Compound	Space group	Case	Method	Result
Cu	Fm-3m	solute Pb on the (111) surface, unreconstructed, with the B step (close-packed, with a triangular microfacet), on the vicinal (332) surface with terraces 11.7 Å wide, one Pb per 7.6 Å of step, with Pb as an adatom on the terrace, in an hcp hollow	DFT (PBEsol)	z − z(unrelaxed terrace) 2.13 Å; d_min(Pb-Cu) 2.64 Å
wolfram	#229	molybdenum impurity atom on the (110) facet, unreconstructed, with the step along [1-11], on the vicinal (5 4 -1) surface with terraces 11.6 Å wide, one Mo per 8.2 Å of step, with Mo in place of a top-layer W atom in the terrace's middle	DFT (PBEsol)	z − z(unrelaxed terrace) -0.06 Å; d_min(Mo-W) 2.68 Å